Computed values

hydrogen interstitial in melt-quenched amorphous InGaZnO4 (270 K/ps), sample #4, 168 atoms
functional: HSE06 + transition-state theory with r2SCAN prefactors
remark: a learned potential made the glass; the activation energy is too high, to judge by measurements; the highest saddle's energy is only estimated
log10 defect diffusivity (cm²/s), 100 °C, E_F at conduction band minimum, trapping at q = -1: -20.6
log10 defect diffusivity (cm²/s), 200 °C, E_F at conduction band minimum, trapping at q = -1: -16.6
log10 defect diffusivity (cm²/s), 300 °C, E_F at conduction band minimum, trapping at q = -1: -14.1
log10 defect diffusivity (cm²/s), 400 °C, E_F at conduction band minimum, trapping at q = -1: -12.3